Computed values

Compound	Symmetry	Case	Method	BEEF-vdW ensemble spread of the S* binding energy [eV]
Ag3As (101)	Pmmn, orthorhombic	slab: large	the study of adsorption in BEEF-vdW (on RPBE's structures)	0.17